Computed values

Formula; Space group; System; Functional; Remark; Result
an adlayer of CH on Si-terminated tetragonal MoSi2(112); -; 1.24 nm² cell; r2SCAN+rVV10//rev-vdW-DF2; "not checked against measurements; the surface itself rearranges; at best metastable in rev-vdW-DF2"; integral formation energy per adsorbate at 11.3 nm⁻², CH4(g)/H2(g) references 1.54 eV
the gas-phase dissociation BH2(NCO) → BH2 + NCO; -; -; r2SCAN-D4//ωB97X-D3(BJ); not checked against measurements; BDE at 0 K 5.73 eV
clean Cu(111); -; "reaction C4H9S* + NH3 → BuSH + NH2* at a full inhibitor layer of butanethiol (bound by BuSH → C4H9S* + ½ H2; 6.1 per nm²), 1.48 nm² cell"; optB88-vdW//r2SCAN+rVV10; r2SCAN+rVV10 missed its lab check on layers' densities and losses; "reaction energy from the separated reactants to the adsorbed products 1.47 eV; reaction energy to the fully separated products, referenced to the separated reactants 2.37 eV; by-product desorption energy 0.90 eV"
amorphous Al2O3 surface with OH at an areal density of 7.2 nm⁻²; -; "C atom (in a molecule with no bond to the surface; bonded to H and 2 C; one of 2 alike) of intact adsorbed pyrrole, coverage 0.90 per nm²"; PBEsol ΔSCF on r2SCAN+rVV10 geometries; "not checked against measurements; one small patch, and a learned potential made the glass; the surface is metastable, as it has a lower form; a bond of the surface opens"; core-level C 1s binding-energy shift (relative to C bonded to H and 2 C in gaseous pyrrole) -0.82 eV
the gas-phase ion-pair formation e⁻ + ZnEt(NEt2) → Zn(NEt2)⁻ + C2H5⁺ + e⁻; -; -; ωB97M-V//ωB97X-D3(BJ); not checked against measurements; thermochemical threshold at 0 K 9.69 eV
ordered Hf0.5Zr0.5O2; P21, No. 4; Zr-site Au, an ordered alloy; HSE; -; free-to-bound emission linewidth at 300 K (hole capture in charge state -2) 0.72 eV
a-SiO2 slab with 4.1 surface OH per nm²; -; "reaction O-H* + Ru(PhEt)(Et-chd) → O-Ru(PhEt)(Et-chd·H)* (Ru(PhEt)(Et-chd) = (1-ethyl-1,4-cyclohexadiene)(ethylbenzene)ruthenium) at a full inhibitor layer of (dimethylamino)trimethylsilane (bound by SiMe3(NMe2) + H* → SiC3H9* + C2H7N; 2.8 per nm²), less one molecule per cell,, 1.45 nm² cell"; rev-vdW-DF2//r2SCAN+rVV10; "not checked against measurements; an unconfirmed saddle; one patch of a glass that a learned potential made; the slab has a lower form"; "apparent activation energy relative to the separated reactants 0.28 eV; barrier height measured from the adsorbed state 1.05 eV; shift of the transition-state energy by the inhibitor, inhibited less uninhibited surface, each at its best site 0.92 eV"
Nb; Im-3m; free-standing 3.05 nm thick (110) film, 13 atomic layers; r²SCAN; -; density of states at the Fermi level 1.40 states/(eV atom)
gaseous Zn(CH2SiMe3)Cl; -; -; PBE0-D3(BJ); -; "permanent dipole moment 2.81 D; E_HOMO -7.96 eV; calculated HOMO–LUMO gap 7.24 eV; ZPE correction to the electronic energy 363.7 kJ mol⁻¹; standard-state entropy at 298 K 454 J/(mol K); harmonic frequency of the strongest IR band 869 cm-1"
borophosphosilicate glass with three B and two P to 14 Si (modelled as Si28B6P4O75); -; one CO2 molecule; transition-state theory on r2SCAN+rVV10; "not checked against measurements; the glass is a bond-switching model; may hold only below about 10^4 Pa; uncertain by an order of magnitude or more; a real film may be far more permeable"; lg P at 25 °C (permeability P in mol/(m·s·Pa), dilute permeant, median over 5 cells) -29.6
Zr2CuGe4; Cmcm; r2SCAN structure, axes c < a < b; r2SCAN + spin-orbit coupling + Boltzmann transport with a constant mean free path; "the same calculation in r2SCAN missed its lab check; so anisotropic that a polycrystal's value can lie far from the mean"; "apparent charge-carrier density from the modulus of the mean Hall constant at 295 K 0.700 ×10²² cm⁻³; Hall-effect mobility at 295 K per nm of carrier mean free path 3.81 cm²/(V s)"
wurtzite GaN with La on 16.7% of the cation sites; -; stress-free, one quasi-random Ga40La8N48 cell; r²SCAN; not checked against measurements; piezoelectric coupling coefficient kt^2 1.9 %
RuCl4* + AlH2* → AlH2Cl* + RuCl3* on Ru(0001); -; -; rev-vdW-DF2; further bonds break past the saddle; "length of the breaking Ru-Cl bond in the transition state 2.44 Å; length of the forming Cl-Al bond in the transition state 2.53 Å; abs(ν_imag) at the TS, rigid slab 68 cm-1; q_ads(TS), net Bader charge -0.57 e; ΔE_ZPE‡ for the forward reaction -0.02 eV"
gaseous ReH3; -; name: rhenium trihydride; ωB97X-D3(BJ); a ground state's spin is unsure; "Hirshfeld charge on Re 0.36 e; minimum Hirshfeld charge on a single H atom -0.17 e; most positive H net atomic charge by Hirshfeld partitioning -0.09 e; net Hirshfeld spin population at the Re site 3.85; lowest Hirshfeld spin population (Nα − Nβ) on one H atom 0.04; maximum Hirshfeld spin population ρs(H) 0.07"
HfSi2; Cmcm; jump of one host Si atom into a neighboring Si vacancy, 2.39 Å jump with fractional vector 0, -0.11, -0.5, from the 4c Si site whose nearest neighbor is Si at 2.39 Å to an equivalent one; LAK + a wind-force scattering model; "the same calculation in r2SCAN missed its lab check; the calculated sign isn't robust; its sign is often wrong in transition metals"; electron-wind coefficient K = Z*_wind ρ for current along the jump (negative for a push along the electron flow) -19 μΩ·cm
isolated neutral He–S diatomic system; -; lowest electronic state found, relative to the separate atoms; scalar-relativistic LDA; not checked against measurements; "two-body interaction energy at 0.25 Å separation 534.9 eV; two-body interaction energy at 0.3 Å separation 381.0 eV; two-body interaction energy at 0.35 Å separation 279.2 eV; two-body interaction energy at 0.4 Å separation 206.4 eV; two-body interaction energy at 0.45 Å separation 153.0 eV; two-body interaction energy at 0.5 Å separation 113.5 eV"